Q: What does PBEsol give for the (110) surface plane of perite (PbBiO2Cl) (20.4 Å film)?
A: The specific surface energy is 0.4 J/m^2.

Q: What does LDA give for the (110) surface of HfZrTi2N4 (P4mm) (6.6 Å film) (remark: doubtful: it includes the strain energy of another functional's geometry)?
A: The specific surface energy is 1.8 J/m^2.

Task: estimate the PET-OMat-S (machine-learned potential) result for the KMnCl3(100) surface (P4/mbm) (10.3 Å film) (remark: not the ground state).
Answer: specific surface energy 0.1 J/m^2

Q: What does PBEsol give for the Sc4SiTe3(100) surface (I4/mmm) (14.2 Å film)?
A: The specific surface energy is 0.5 J/m^2.